DFT results

crystal, space group, method, surface formation energy [J/m²]
(120)-oriented Mn5Pt6Sb5 surface, "I-4, no. 82", r2SCAN, 1.0